| Formula | Case | Theory | Remark | Initial-state O 1s binding-energy shift (relative to its element's mean in the defect-free film) [eV] | Initial-state O 1s binding-energy shift (relative to the same atom without the defect) [eV] |
|---|---|---|---|---|---|
| a-InGaZnO4 at a low density of 5.24 g/cm³ | O atom (bonded to 1 In and 2 Ga; 3.82 Å from the defect) at interstitial H (charge +1; as a hydroxyl; nearest metals Ga at 2.3 Å, Zn at 2.5 Å, In at 2.6 Å, Ga at 2.8 Å and Zn at 3.4 Å) | DFT-r2SCAN | not checked against measurements; a learned potential made the glass; includes a lasting rearrangement of the glass; without the cell's charged background, about 0.2 eV higher per unit of positive charge; with the core hole its sign may differ | 0.44 | -0.04 |